Computed values

tetragonal Zn15Cu4Ni in P4/mmm was studied in r²SCAN, where its ratio of absorption cross-section to particle volume for a small sphere suspended in water at wavelengths of 400 to 700 nm equals 12 μm²/μm³ and its ratio of absorption cross-section to particle volume for a small sphere suspended in water at wavelengths of 700 to 1350 nm equals 2.9 μm²/μm³.
Within r²SCAN, SrCu2GeP in I4mm is found to have a ratio of absorption cross-section to particle volume for a small sphere suspended in water at wavelengths of 400 to 700 nm of 14 μm²/μm³ and a ratio of absorption cross-section to particle volume for a small sphere suspended in water at wavelengths of 700 to 1350 nm of 10 μm²/μm³.
LiSc3Ru2 in P4/mmm was studied in r²SCAN, where its ratio of absorption cross-section to particle volume for a small sphere suspended in water at wavelengths of 400 to 700 nm equals 18 μm²/μm³ and its ratio of absorption cross-section to particle volume for a small sphere suspended in water at wavelengths of 700 to 1350 nm equals 7.6 μm²/μm³.
Within r²SCAN, tetragonal InPd2Sr5 in I4/mcm is found to have a ratio of absorption cross-section to particle volume for a small sphere suspended in water at wavelengths of 400 to 700 nm of 34 μm²/μm³ and a ratio of absorption cross-section to particle volume for a small sphere suspended in water at wavelengths of 700 to 1350 nm of 6.9 μm²/μm³.
Within r²SCAN, SrMg2Pt3 in P6/mmm is found to have a ratio of absorption cross-section to particle volume for a small sphere suspended in water at wavelengths of 400 to 700 nm of 28 μm²/μm³ and a ratio of absorption cross-section to particle volume for a small sphere suspended in water at wavelengths of 700 to 1350 nm of 4.1 μm²/μm³.
Within r²SCAN, tetragonal CoFeV2 in P4/mmm is found to have a ratio of absorption cross-section to particle volume for a small sphere suspended in water at wavelengths of 400 to 700 nm of 8.5 μm²/μm³ and a ratio of absorption cross-section to particle volume for a small sphere suspended in water at wavelengths of 700 to 1350 nm of 4.2 μm²/μm³.
Within r²SCAN, tetragonal Zn8Ni4Y in I4/mmm is found to have a ratio of absorption cross-section to particle volume for a small sphere suspended in water at wavelengths of 400 to 700 nm of 16 μm²/μm³ and a ratio of absorption cross-section to particle volume for a small sphere suspended in water at wavelengths of 700 to 1350 nm of 5.3 μm²/μm³.
AgBiO3 in R-3 was studied in r²SCAN, where its ratio of absorption cross-section to particle volume for a small sphere suspended in water at wavelengths of 400 to 700 nm equals 17 μm²/μm³ and its ratio of absorption cross-section to particle volume for a small sphere suspended in water at wavelengths of 700 to 1350 nm equals 6.0 μm²/μm³.
tetragonal InBa5I4 in I4/m was studied in r2SCAN+rVV10, where its ratio of absorption cross-section to particle volume for a small sphere suspended in water at wavelengths of 400 to 700 nm equals 28 μm²/μm³ and its ratio of absorption cross-section to particle volume for a small sphere suspended in water at wavelengths of 700 to 1350 nm equals 16 μm²/μm³.
Within r²SCAN, DyCoIn5 in P4/mmm is found to have a ratio of absorption cross-section to particle volume for a small sphere suspended in water at wavelengths of 400 to 700 nm of 10 μm²/μm³ and a ratio of absorption cross-section to particle volume for a small sphere suspended in water at wavelengths of 700 to 1350 nm of 4.7 μm²/μm³.
Zr2AgZn in P4/mmm was studied in r²SCAN, where its ratio of absorption cross-section to particle volume for a small sphere suspended in water at wavelengths of 400 to 700 nm equals 20 μm²/μm³ and its ratio of absorption cross-section to particle volume for a small sphere suspended in water at wavelengths of 700 to 1350 nm equals 5.2 μm²/μm³.
tetragonal Ni7GeP2 in I4/mmm was studied in r²SCAN, where its ratio of absorption cross-section to particle volume for a small sphere suspended in water at wavelengths of 400 to 700 nm equals 22 μm²/μm³ and its ratio of absorption cross-section to particle volume for a small sphere suspended in water at wavelengths of 700 to 1350 nm equals 4.7 μm²/μm³.